Calculated properties

* tetragonal HgMnV2O6 [I4/mmm, tetragonal]: PBEsol, on the structure from r2SCAN+U, of the electrons alone refractive index in PBEsol 1.929, birefringence in PBEsol 0.115
* orthorhombic ordered Mg0.75Cd0.25S [Pmn21, orthorhombic]: PBEsol, on the structure from HSE06, of the electrons alone, at long wavelengths refractive index in PBEsol 2.136, birefringence in PBEsol 0.026
* monoclinic MgAu(CN)3 [P21/m, monoclinic]: PBEsol, on the structure from r2SCAN, of the electrons alone, at long wavelengths refractive index in PBEsol 1.945, birefringence in PBEsol 0.180